DFT results

Q: What does HSE06 on r2SCAN geometries give for an O atom (bonded to 1 Ga and 2 Zn; 2.54 Å from the defect) at an O vacancy (charge 0; the missing O was bonded to 2 Ga and 1 Zn; nearest metals Ga at 1.4 Å, Ga at 1.6 Å, Zn at 2.2 Å, Ga at 3.3 Å and In at 3.3 Å) in amorphous InGaZnO4 of low density (5.24 g/cm³) (remark: such values missed their lab check; a learned potential made the glass)?
A: The C_Q(¹⁷O) is 4.73 MHz.